DFT results

With HSE06 with independent particles, we obtain for AgMgGaSe3 [#20] (wavelength: 520) an electronic permittivity by independent particles on HSE06's bands of 5.66.
With r²SCAN, we obtain for half-Heusler MgNiSb a volume of 18.3 Å³/atom.
With r²SCAN, we obtain for the (010) surface plane of potassium bismuth tungstate [#15] a surface energy of 0.51 J/m2.
With the RPA on formation and cohesion (on r2SCAN's orbitals), we obtain for CaVO2 [#166] (remark: from bcc V and O2 molecules) a formation energy by the RPA of -2.586 eV per atom.
Calculations on AlIr2O6 [P42/mnm] with r²SCAN yield a formation energy of -1.58 eV/atom.
With r2SCAN+rVV10, we obtain for the (101) surface of Be(OH)2 [P212121] a surface energy of 0.74 J/m2.
Calculations on Lu2Se2S [#71] with r2SCAN+rVV10 yield a shear modulus of 35 GPa and a Young's modulus of 86 GPa.
With BEEF-vdW, we obtain for Zr4Ir [#87] (species: H2, start: crystal) (remark: the crystal is unstable) an energy given off on taking up H2 of 1.60 eV per molecule.
Calculations on NaAgCdS2 [#10] with r2SCAN+rVV10 yield a density of 4.83 g/cm³, an energy above competing phases of 15 meV/atom and a cohesive energy of 3.11 eV/atom.
Calculations on tetragonal indium monotelluride [#140] with r²SCAN yield a density of 6.04 g/cm³, an energy above competing phases of 93 meV/atom and a cohesive energy of 2.72 eV/atom. Measurements on InTe (I4/mcm) find a density of 6.29 g/cm³ (298 K).
With r2SCAN+rVV10, we obtain for BaSiTe3 [#2] a volume of 35.6 Å³/atom.
With r²SCAN, we obtain for pyrochlore lutetium titanate a volume of 11.4 Å³/atom.